bare Cu(111), surface Cu atom (bonded to H and 9 Cu; 0.1 Å above the adsorbate-free surface's top heavy atom; one of 3 alike) beside the adsorbed product of the step Et* → CH2=CH2* + H* (earlier: Et is adsorbed alone), coverage 1.14 per nm²; RPBE ΔSCF on r2SCAN+rVV10 geometries (remark: the product may have lower forms); Cu 2p3/2 binding energy (referenced to the Fermi level, calibrated to one measured line): 932.72 eV; binding energy offset of the copper 2p3/2 photoemission peak from the substrate's own peak: -0.10 eV